dicobalt boride (Co2B) [I4/mcm] / B3LYP / net magnetic moment μ: 0.96 μ_B/atom; vs experiment: saturation moment per atom = 0.507 μB (Al2Cu type, bulk magnetic measurements)
otavite (cadmium carbonate) [R-3c] / revPBE / enthalpy of formation: -1.24 eV/atom; vs experiment: formation enthalpy = -750.6 kJ/mol (otavite, 298 K)